DFT results

compound; space group; case; method; volume per atom [Å³ per atom]
monoclinic ordered Sn0.25Ge0.75S; C2/m, No. 12; biaxially strained by -3% in the (001) plane; DFT (LDA); 19